Computed values

ordered Cd0.25Hg0.25Zn0.5S (P3m1), (0001) plane strained biaxially by +1.2% / PBEsol / lowest optical phonon at the zone centre (negative if imaginary) 28.32 cm⁻¹
Cs2SiF6 (Fm-3m), -1% uniaxial strain along [111] / PBEsol / lowest optical phonon at the zone centre (negative if imaginary) 60.85 cm⁻¹ / mean electronic relative permittivity 2.058 / long-wavelength refractive index (mean over directions) 1.435 / birefringence (extraordinary less ordinary index) 0.000; vs experiment: unstrained Cs2SiF6 (cubic, Fm-3m): refractive index 1.391 (at 589 nm)